formula; case; functional; remark; result
an O vacancy near the interface of Al2O3 on GaN(0001); 1.1 Å into the amorphous Al2O3 from interface 2, the N face, (000-1), of GaN against Al2O3, total charge +2, reaction: among the atoms of H in the O vacancy + H on a nearby anion, a step that breaks N-H, Al-H, Al-O, Al-H and Al-O and forms N-Al, Al-H, Al-H and O-H; HSE06 + transition-state theory with a kT/h prefactor; "one path at one site in one model; a more direct path may be much lower; not checked against measurements"; "log10 of the zero-point-corrected forward rate per second (at 125 °C) -1.6; log10 of the zero-point-corrected forward rate per second (at 400 °C) 4.6; log10 of the zero-point-corrected reverse rate per second (at 125 °C) -3.6; log10 of the zero-point-corrected reverse rate per second (at 400 °C) 3.4"
alpha-aluminum oxide; nearest-neighbor F_O–Zr_Al pair, charge -1, spin 1/2, about C1 symmetry; DD-PBE0 on HSE06 geometries; -; "net spin on all the Al atoms 0.14 electrons; net spin on all the F atoms 0.06 electrons; net spin on all the O atoms 0.20 electrons; net spin on all the Zr atoms 0.60 electrons"